Y3PdZn2 [P-3m1] / PET-OMAD-S (machine-learned potential) / G$_{Hill}$ 30.21 GPa / Young's modulus (Voigt–Reuss–Hill average) 79.60 GPa / C11 115.7 GPa / C12 57.20 GPa / C13 45.63 GPa / C33 125.2 GPa